PBEsol on r2SCAN+rVV10 geometries gives the 6-cation-layer unsupported (101) slab of anatase TiO2 (space group I41/amd) (2×1 cell, bare, doped with 1 Hf for Ti per 39 Å² cell, dopants in the middle layers) (remark: not checked against measurements) a solution energy (taking up monoclinic HfO2 and giving off rutile TiO2) of 0.522 eV per Hf and a vacuum-level step change abs(ΔE_vac(doped) − ΔE_vac(undoped)) of 0.08 eV.
binary-encounter-Bethe (BEB) theory on G0W0 levels//ωB97X-D3(BJ) predicts that gaseous HfCl(OMe) (name: chloro(methoxo)hafnium) (remark: not checked against measurements; the spin-orbit correction may lower a closed shell slightly too much) has a total electron-impact ionization cross section at the peak of 13.7 Å² and an electron energy E_max at peak ionization cross section of 67 eV.
PBEsol on HSE06 geometries gives a vacancy on the O sublattice next to a W substitutional on Hf in ordered Hf0.5Zr0.5O2 (Pc, #7) (polar orthorhombic phase, Hf and Zr in alternate (001) planes, charge -1, spin 1/2, on the O site with 1 Hf and 2 Zr at a mean 2.11 Å, about C1 symmetry, nucleus: Zr with 6 O at 2.15 to 2.40 Å and 1 W at 2.81 Å, 2.81 Å from the atom with the most spin) (remark: hardly checked against measurements for such a metal; this charge is never the stable one; the ground state is unsure; the isotropic part lacks core polarization) a ⁹¹Zr anisotropic hyperfine coupling constant b (A∥ = a + 2b) of 1.67 MHz.
RPBE//r2SCAN+rVV10 gives the reaction Ga-N-H* + TiCl4 → Ga-N-TiCl3* + HCl (next cycle's ligand exchange; following N-H* + GaMe3 → N-GaMe2* + CH4 and then N-GaMe2* + NH3 → N-GaMe(NH2)* + CH4 and then N-GaMe(NH2)* + NH3 → N-Ga(NH2)2* + CH4; the grafted Ga is bonded to one N and one NH2 of the surface) on β-Si3N4(0001) surface with 6.0 NH2/nm² and 6.0 NH/nm² (1.50 nm² cell) (remark: r2SCAN+rVV10 missed its lab check on barriers; a higher saddle may lie on the way; the path ends above the lowest product, and the step's own rise may be far lower) an overall barrier height including desorption, max(Ej − Ei) over all states i and later states j of 1.09 eV.